First-principles data

DFT (r2SCAN) run on S substitution for Si at the (110) TB in MnP-type NiSi, solute on the roomiest Si site, 0.68 nm² of boundary per solute atom (remark: not checked against measurements) finished: segregation energy from a substitutional site in bulk NiSi (negative if bound) = -0.30 eV